| formula | symmetry | theory | ion-clamped dielectric constant (r²SCAN) |
|---|---|---|---|
| K<sub>8</sub>Pb<sub>3</sub>CdCl<sub>16</sub> | C2/m, no. 12 | r2SCAN meta-GGA | 2.85 |
| Ba<sub>4</sub>SnS<sub>5</sub> | I4, no. 79 | r2SCAN meta-GGA | 5.30 |
| MgHgZn2S4 | I-42m | r2SCAN meta-GGA | 5.51 |
| RbLi2PTe4 | I-42m | r2SCAN meta-GGA | 5.94 |